Ba2MgBi2 (Cmc21), (110) surface, 19.2 Å film
functional: DFT-PBEsol
surface energy σ: 0.67 J/m²

TaV2Ru (F-43m), neutral Ta vacancy, 32-atom cell, from the pure elements
functional: OFR2
remark: doubtful: it includes the strain energy of another functional's geometry
ΔE_f: 3.64 eV

SnHf2 (I4/mmm)
functional: r2SCAN+rVV10
remark: doubtful: it includes the strain energy of another functional's geometry
heat of formation: -0.36 eV/atom

CuPdLaCa (F-43m), Lu_{La} center, substituted fraction x = 1/8
functional: DFT-r2SCAN
remark: doubtful
substitution energy E_sub: -0.07 eV

LiH3S2 (C2/m)
functional: SG4
remark: doubtful
hole effective mass (harmonic mean over directions): 1.368 m_0

HfZr2N3 (P21/m)
functional: DFT-r2SCAN
unit cell dimension a: 5.613 Å
b-axis length: 3.220 Å
unit-cell edge length c: 7.908 Å
density: 9.363 g/cm^3
mean nearest-neighbor separation: 2.254 Å
lattice angle β of the conventional cell: 90.15 degrees

Pd2Te2SeS (P3m1)
functional: rVV10
heat of formation: -0.29 eV/atom

Zn2CdSTe2 (I-4m2)
functional: PET-OMAD-S (machine-learned potential)
heat of formation: -0.46 eV/atom